DFT results

[r2SCAN+U] Cs₂LiFe₃F₁₂ (space group #166): theoretical Eg = 2.97 eV
[hybrid DFT (HSE06)] Mo₂N (space group #194): theoretical Eg = 0.00 eV [measured: Mo2N (phase not stated): band gap = 0 eV (a metal, no gap)]
[hybrid DFT (HSE06)] Cr₃SeI₆Br (space group #156): theoretical Eg = 1.41 eV
[hybrid DFT (HSE06)] Nb₂Pd₃S₈ (space group #55): theoretical Eg = 1.24 eV
[hybrid DFT (HSE06)] Tl₃SrZn₂F₉ (space group #164): theoretical Eg = 5.18 eV
[hybrid DFT (HSE06)] MgCrN2 (space group Pna21): theoretical Eg = 0.77 eV
[r2SCAN+rVV10] CoPtS₄ (space group #10): theoretical Eg = 0.00 eV
[hybrid DFT (HSE06)] ErPuI6 (space group R-3) (remark: 4f levels left out): theoretical Eg = 2.53 eV
[hybrid DFT (HSE06)] Co₂Zn (space group #139): theoretical Eg = 0.00 eV
[hybrid DFT (HSE06)] Ca₃In₂Sb₄ (space group #58): theoretical Eg = 0.42 eV
[DFT (r2SCAN)] SrMg₂Ni₂ (space group #139): theoretical Eg = 0.00 eV
[hybrid DFT (HSE06)] C₁₄H₁₈Br₂N₂O₂ (space group #14): theoretical Eg = 3.72 eV